DFT results

bare Ru(0001) versus amorphous SiO2 with 4.1 OH per nm², initial uptake of tricarbonyl(2,3-dimethylbutadiene)ruthenium after the inhibitor butylphosphonic acid (100 Pa; a full layer wherever it stays), precursor at 10 Pa by transition-state theory on r2SCAN+rVV10 (no better than guessing on published processes) (remark: this method missed its lab check on sticking probabilities; first steps on ideal surfaces, not a film's selectivity; one patch of a glass that a learned potential made; the slab has a lower form; this approach missed its lab check on selectivity; uptake on Ru(0001) is rough; uptake on SiO2 may be too high) -> log10 of the uptake selectivity for Ru(0001) over SiO2 (ratio of rates) at 150 °C -60.1, log10 of the uptake selectivity for Ru(0001) over SiO2 (ratio of rates) at 250 °C -48.9